DFT results

Q: What does r2SCAN+rVV10 give for CrTeS in No. 166?
A: The exfoliation energy (E_exf) is 22.2 meV/Å^2, the energy per atom required to isolate a layer from the bulk is 77 meV per atom, the density of states D(EF) of the free-standing layer is 0.33 per eV per atom, the vacuum potential jump across the isolated layer is 1.07 eV and the net moment μ_net of the free-standing layer is 2.63 μB per formula unit.